DFT results

Within r²SCAN ΔSCF on r²SCAN+rVV10 geometries, a C atom (bonded to 3 H and N; C-N 1.46 Å) of intact adsorbed Zr(NMe2)4 on amorphous Si3N4 with 4.3 NH2 and 4.3 NH per nm² (coverage 0.86 per nm²) (remark: not checked against measurements; one small patch, and a learned potential made the glass; the surface is metastable, as it has a lower form; partly dissociated, with a bond stretched by over 18%; a bond of the surface opens) is found to have a ΔBE(C 1s) relative to C bound to 3 H and N in Zr(NMe2)4(g) of -1.86 eV, a C 1s core-level shift excluding final-state screening (vs. C coordinated to 3 H and one N in Zr(NMe2)4 gas) of -0.70 eV and a final-state (screening) part of the C 1s shift (relative to C bonded to 3 H and N in gaseous Zr(NMe2)4) of -1.16 eV.

A C atom (in CH3; bonded to 3 H, and to Ir of the surface; one of 2 alike) of reacted GaMe3 (split into CH3Ga (on Ir) and 2 × CH3 (on Ir)) on p(2×2)-O/Ir(111) (0.25 ML, fcc hollow) (coverage 0.98 per nm²) was studied in r²SCAN ΔSCF on r²SCAN+rVV10 geometries (remark: not checked against measurements; other products may be lower), where its C 1s binding energy shift with respect to C bound to 3 H and one Ga in gaseous trimethylgallium after addition of the adsorbate-free substrate's work function equals -1.24 eV, its initial-state part of the C 1s shift (relative to C bonded to 3 H and Ga in gaseous GaMe3, after adding the adsorbate-free surface's work function) equals 1.57 eV and its final-state (screening) part of the C 1s shift (relative to C bonded to 3 H and Ga in gaseous GaMe3, after adding the adsorbate-free surface's work function) equals -2.81 eV.

A C atom (bonded to 3 H and N; one of 10 alike) of intact adsorbed Ta(NMe2)5 on Si(100)-(2×1) with every dimer capped by one OH and one H, the OH groups aligned on one side of the row (coverage 0.85 per nm²) was studied in PBEsol ΔSCF on r²SCAN+rVV10 geometries (remark: not checked against measurements), where its core-level C 1s binding-energy shift (relative to C bonded to 3 H and N in gaseous Ta(NMe2)5) equals -0.89 eV.

A C atom (bonded to 2 H, O and C; one of 4 alike) of intact adsorbed Hf(OEt)4 on silanol-terminated SiO2 (α-cristobalite, (101) face) with 4.9 single ≡Si–OH sites per nm² (coverage 0.61 per nm²) was studied in HSE06 ΔSCF on r²SCAN+rVV10 geometries (remark: not checked against measurements; at best metastable, as a reacted form is lower), where its core-level C 1s binding-energy shift (relative to C bonded to 2 H, O and C in gaseous Hf(OEt)4) equals -0.43 eV.

Within r²SCAN ΔSCF on r²SCAN+rVV10 geometries, a C atom (in C5H7O2; bonded to O and 2 C; one of 2 alike) of reacted acetylacetone (enol) (split into C5H7O2 (on Hf) and H (on O)) on pristine (-111) facet of m-HfO2 (coverage 0.76 per nm²) (remark: not checked against measurements; other products may be lower; less sure, as electrons probably drifted into a level that the hole pulls down) is found to have a C 1s core-electron binding energy shift (ΔCEBE) relative to C attached to O and 2 C in gas-phase 2,4-pentanedione, with bond lengths to heavy atoms of 1.31, 1.38 and 1.49 Å of -0.54 eV and a final-state (screening) part of the C 1s shift (relative to C bonded to O and 2 C in gaseous Hacac, 1.31, 1.38 and 1.49 Å from its heavy neighbours) of -1.31 eV.

Within r²SCAN ΔSCF on HSE06 geometries, a C atom (bonded to 4 Si at 1.88 to 1.89 Å; 6.8 Å into the 4H-SiC from the interface) in a stack of SiO2 on 4H-SiC(11-20) (remark: atoms' shifts narrowly missed their lab check; one small model of the interface) is found to have a C 1s chemical shift from the average binding energy in the bulk-like region of the 4H-SiC of 0.00 eV.

Within PBEsol ΔSCF on r²SCAN+rVV10 geometries, a C atom (bonded to 3 H and N; one of 2 alike) of intact adsorbed SiMe3(NMe2) on a-Al2O3 (7.2 F/nm²) (coverage 0.90 per nm²) (remark: not checked against measurements; one small patch, and a learned potential made the glass; the surface is metastable, as it has a lower form; a bond of the surface opens) is found to have a C 1s binding energy shift vs. C bound to 3 H and N in gas-phase DMATMS of 0.86 eV.

A C atom (in CH3; bonded to 3 H, and to Al and 2 Ru of the surface; one of 2 alike) of reacted InMe3 (split into CH3In (on Al and Ru) and 2 × CH3 (on Al and Ru)) on clean RuAl(110) slab (coverage 1.00 per nm²) was studied in RPBE ΔSCF on r²SCAN+rVV10 geometries (remark: not checked against measurements; other products may be lower), where its shift in carbon 1s binding energy from that of carbon bonded to 3 H and In in trimethylindium vapour, on adding the work function of the surface without the adsorbate equals -0.48 eV.